* monoclinic Ti2Sn2MoSe10 (titanium tin molybdenum selenide) (C2): rev-vdW-DF2 near-Fermi-level density of states (DOS, window half-width ≈ 0.4 eV) 0.492 states/eV per atom